PBEsol+D3(BJ) predicts that Cs2AgCl7 (space group No. 139) has a computed smallest direct gap of 0.836 eV.